Calculated properties

crystal  system  method  remark  result
a-O-Y (40 at.% Y, balance O)  Ga substitutional on Y, mean of the individual site values  HSE06 hybrid DFT  this method failed its lab check; a learned potential made the glass  (0/−) level relative to the valence band maximum 4.38 eV; (0/−) level's depth below the conduction band minimum 0.82 eV; (−/2−) level relative to the valence band maximum 3.45 eV; (−/2−) level's depth below the conduction band minimum 1.75 eV; (0/2−) level relative to the valence band maximum 3.91 eV; (0/2−) level's depth below the conduction band minimum 1.28 eV
amorphous Si85Ge15 oxide  -  r²SCAN+rVV10  a learned potential made the glass; the cells have voids  electronic dielectric constant 2.22; static dielectric constant 4.12
amorphous Al72Si18Ca10 oxide  -  r²SCAN+rVV10  a learned potential made the glass  ρ 2.96 g/cm³
amorphous Ge38As31Te31  -  r²SCAN+rVV10  a learned potential made the glass  isochoric specific heat capacity from harmonic phonons at 500 K 0.272 J/g·K; isochoric specific heat capacity from harmonic phonons at 600 K 0.273 J/g·K
amorphous Si54K30P16 oxide  -  r²SCAN+rVV10  a learned potential made the glass  isochoric specific heat capacity from harmonic phonons at 500 K 0.916 J/g·K; isochoric specific heat capacity from harmonic phonons at 600 K 0.968 J/g·K
amorphous Zr55Si37La8 oxide  -  r²SCAN+rVV10  a learned potential made the glass  electronic dielectric constant 3.71; static dielectric constant 16.3
amorphous hafnium scandium aluminum oxynitride (Sc/(Hf+Sc+Al) = 0.3, Al/(Hf+Sc+Al) = 0.1, N/(N+O) = 0.31)  -  r²SCAN with HSE06's shift  a learned potential made the glass  calculated Tauc bandgap E_g 3.802 eV; refractive index n at λ = 633 nm 2.277
a-Zn0.53Al0.24In0.23O1.24  -  r²SCAN+rVV10  a learned potential made the glass; this method failed its lab check; its conductivities tend to be low  thermal conductivity (Allen-Feldman, 300 K) 0.753 W/(m K); heat diffusivity at 300 K 0.292 mm²/s